Calculated properties

r²SCAN predicts that the (100) Cr$_4$Mo surface (space group I4/m, #87) (d$_{slab}$ = 9.7 Å) (remark: doubtful) has a minimum nearest-neighbour distance of 2.288 Å.

HSE gives Br$_2$Cl$_3$Tl$_5$ (space group C2/m, #12) a minimum nearest-neighbour distance of 3.070 Å.

HSE gives ordered InGa<sub>0.5</sub>Al<sub>0.5</sub>S<sub>3</sub> (space group C2/c, no. 15) a minimum nearest-neighbour distance of 2.261 Å.

r²SCAN predicts that Cu$_2$Pd$_2$Sn (space group C2/m, #12) has a minimum nearest-neighbour distance of 2.531 Å.

r²SCAN gives MoNb$_{10}$ (space group C2/m, #12) a minimum nearest-neighbour distance of 2.788 Å.

HSE gives Sb$_2$Se$_3$ (space group P2$_1$/m, #11) a minimum nearest-neighbour distance of 2.581 Å.

r²SCAN gives AuNiSn$_3$ (space group P2$_1$/c, #14) a minimum nearest-neighbour distance of 2.539 Å.

HSE predicts that Sc2Se3 (space group P21/m) has a minimum nearest-neighbour distance of 2.595 Å.

r²SCAN gives C$_2$N$_2$Ti$_3$V (space group C2/m, #12) a minimum nearest-neighbour distance of 2.084 Å.

r²SCAN gives In3Al2N3P2 (space group Cm) a minimum nearest-neighbour distance of 1.889 Å.

HSE predicts that BBaBiO$_4$ (space group C2/m, #12) has a minimum nearest-neighbour distance of 1.371 Å.

GGA-PBEsol gives NiPd (space group C2/m, #12) a minimum nearest-neighbour distance of 2.469 Å.

GGA-PBEsol gives Na$_2$Se$_3$Zr (space group C2/m, #12) a minimum nearest-neighbour distance of 2.677 Å.

r²SCAN predicts that BaBiGePt$_2$ (space group P2$_1$/m, #11) has a minimum nearest-neighbour distance of 2.482 Å.

r²SCAN predicts that Mo$_2$V$_7$ (space group C2/m, #12) has a minimum nearest-neighbour distance of 2.570 Å.

r²SCAN predicts that Cr$_2$Mg$_2$O$_7$ (space group C2/m, #12) has a minimum nearest-neighbour distance of 1.687 Å.

r²SCAN gives CSe$_5$Y$_6$ (space group C2/m, #12) a minimum nearest-neighbour distance of 2.526 Å.

HSE predicts that the (11-20) surface of Na2ZrTeO6 (space group R-3) (8.3 Å film) (remark: doubtful: two programs disagree under PBEsol) has a minimum nearest-neighbour distance of 1.821 Å.

HSE gives AgS$_2$Sb (space group P2/c, #13) a minimum nearest-neighbour distance of 2.443 Å.

r²SCAN gives AgRhSr$_4$ (space group C2/c, #15) a minimum nearest-neighbour distance of 3.068 Å.

r²SCAN gives Ba$_6$IrO$_2$ (space group C2/m, #12) a minimum nearest-neighbour distance of 2.469 Å.

r²SCAN predicts that C$_4$HfZr$_5$ (space group C2/m, #12) has a minimum nearest-neighbour distance of 2.245 Å.

HSE predicts that F$_5$NiY (space group C2/c, #15) (remark: not the ground state) has a minimum nearest-neighbour distance of 1.962 Å.

r²SCAN predicts that AgF$_8$La$_2$ (space group C2/m, #12) has a minimum nearest-neighbour distance of 2.092 Å.